Calculated properties

La2Rh4AlGe3 (lanthanum rhodium aluminum germanide) (P-4m2, no. 115), neutral aluminum-on-lanthanum antisite, 40-atom host supercell; r2SCAN+SOC; electronic DOS in a window of about ±0.4 eV centered on the Fermi energy: 0.531 states/eV per atom
ZrGe (zirconium germanide) (Cmcm, no. 63), (010) slab, 15.1 Å thick layer; PBEsol; work function Φ: 3.46 eV